First-principles data

Formula  Space group  Case  Theory  Result
LiSrLaFeO6  Cm  -  r2SCAN+U  crystal density 5.65 g/cm3
SnGeS2  Pmc21  -  r2SCAN  crystal density 4.49 g/cm3; E_compound − E_competing phases 36 meV atom⁻¹; atomisation energy per atom 3.63 eV per atom
IrGaGe  P4/nmm  no spin  r2SCAN  crystal density 11.44 g/cm3; atomisation energy per atom 4.84 eV per atom; Fermi-level density of states 0.39 per eV per atom
BeHF  P-1  -  r2SCAN  crystal density 1.53 g/cm3; E_compound − E_competing phases 32 meV atom⁻¹; atomisation energy per atom 4.10 eV per atom
RbLiO  P4/nmm  -  r2SCAN  crystal density 3.84 g/cm3; E_compound − E_competing phases 25 meV atom⁻¹; atomisation energy per atom 3.22 eV per atom
LiMnSnS4  Imma  -  PBE  crystal density 3.71 g/cm3; E_compound − E_competing phases 17 meV atom⁻¹; atomisation energy per atom 3.68 eV per atom; Fermi-level density of states 0.22 per eV per atom
Cr3F7  C2/m  -  r2SCAN+U  crystal density 3.67 g/cm3
IrBe  Pm-3m  -  r2SCAN  crystal density 15.48 g/cm3; atomisation energy per atom 6.04 eV per atom; Fermi-level density of states 0.57 per eV per atom
Rb2V2O5  C2/m  -  r2SCAN+rVV10  crystal density 4.16 g/cm3; E_compound − E_competing phases 24 meV atom⁻¹; atomisation energy per atom 5.39 eV per atom
NaY(CO3)2  P-6c2  -  r2SCAN  crystal density 3.15 g/cm3; atomisation energy per atom 6.00 eV per atom
CaInI3  Cmcm  -  r2SCAN+rVV10  crystal density 4.59 g/cm3; E_compound − E_competing phases 15 meV atom⁻¹; atomisation energy per atom 3.15 eV per atom
BaFeO2  Cmcm  -  r2SCAN+U  crystal density 5.42 g/cm3
Li2Zn3S4  P-43m  -  PBE  crystal density 3.29 g/cm3; E_compound − E_competing phases 30 meV atom⁻¹; atomisation energy per atom 3.06 eV per atom
Ba2LuTaO6  Fm-3m  -  r2SCAN  crystal density 8.19 g/cm3; E_compound − E_competing phases -100 meV atom⁻¹; atomisation energy per atom 6.83 eV per atom
PbYbS2  R-3m  -  r2SCAN  crystal density 7.55 g/cm3; E_compound − E_competing phases 30 meV atom⁻¹; atomisation energy per atom 4.22 eV per atom
NbOs  Pm-3m  -  r2SCAN  crystal density 14.71 g/cm3; E_compound − E_competing phases 92 meV atom⁻¹; atomisation energy per atom 7.43 eV per atom; Fermi-level density of states 1.03 per eV per atom